Computed values

Task: estimate the r2SCAN+U result for triclinic Ni2MnGeO6 [P-1, #2].
Answer: calculated density 5.93 g/cc and signed distance to the hull of all other phases (positive above) 14 meV/atom

Task: estimate the r²SCAN result for CaTi2O4 [I4122].
Answer: calculated density 4.07 g/cc, signed distance to the hull of all other phases (positive above) 113 meV/atom and cohesive energy per atom 6.41 eV atom⁻¹